{"compound": "tetragonal Cd2HgZnS4", "space_group": "P-4m2", "system": "P atom occupying a S lattice site (P_S) (next to 2 Cd and 2 Hg), 1 in 16", "method": "r2SCAN meta-GGA", "ΔE_sub [eV]": 1.88}
{"compound": "RuO2", "space_group": "Pa-3", "system": "Ir substituting for Ru, 1 in 8", "method": "r2SCAN-L", "remark": "doubtful: it includes the strain energy of another functional's geometry", "ΔE_sub [eV]": 0.76}
{"compound": "monoclinic Au5In9Sn", "space_group": "Cm", "system": "Zn atom occupying an Au lattice site (Zn_Au) (site 1 of 5), 1 in 15", "method": "DFT (PBEsol)", "ΔE_sub [eV]": 0.86}
{"compound": "trigonal Hf2TiS4Se2", "space_group": "P-3m1", "system": "Bi atom occupying a Se lattice site (Bi_Se), 1 in 8", "method": "mBEEF", "remark": "doubtful: it includes the strain energy of another functional's geometry", "ΔE_sub [eV]": 2.62}
{"compound": "Nb3S4", "space_group": "P63/m", "system": "Ir substituting for Nb, 1 in 12", "method": "DFT (PBEsol)", "ΔE_sub [eV]": 3.23}
{"compound": "triclinic Pb3CdSn2Se6", "space_group": "P1", "system": "Li atom occupying a Pb lattice site (Li_Pb) (site 1 of 3), 1 in 6", "method": "SOGGA11", "remark": "doubtful: it includes the strain energy of another functional's geometry", "ΔE_sub [eV]": -0.63}
{"compound": "SrCu", "space_group": "P63/mmc", "system": "Zn substituting for Cu (site 2 of 2), 1 in 16", "method": "rev-vdW-DF2", "remark": "doubtful: it includes the strain energy of another functional's geometry", "ΔE_sub [eV]": -0.18}
{"compound": "half-Heusler TaIrGe", "system": "Co atom occupying an Ir lattice site (Co_Ir), 1 in 8", "method": "r2SCAN meta-GGA", "ΔE_sub [eV]": 0.93}
{"compound": "MgIn2GeN4", "space_group": "I-42m", "system": "Sb substituting for Mg, 1 in 4", "method": "DFT (PBEsol)", "ΔE_sub [eV]": 4.53}
{"compound": "chalcopyrite zinc tin phosphide", "system": "Ag atom occupying a Sn lattice site (Ag_Sn), 1 in 8", "method": "HSE06 hybrid DFT", "remark": "doubtful: it includes the strain energy of another functional's geometry", "ΔE_sub [eV]": 3.27}
{"compound": "tetragonal In2Ga2AlAs5", "space_group": "I-4m2", "system": "Mg atom occupying an In lattice site (Mg_In), 1 in 6", "method": "r2SCAN meta-GGA", "ΔE_sub [eV]": 0.18}
{"compound": "rhombohedral Ba6Mg7", "space_group": "R-3m", "system": "Pb atom occupying a Mg lattice site (Pb_Mg) (3-fold site), 1 in 14", "method": "PET-MAD-S 1.6 (machine-learned potential)", "ΔE_sub [eV]": -1.13}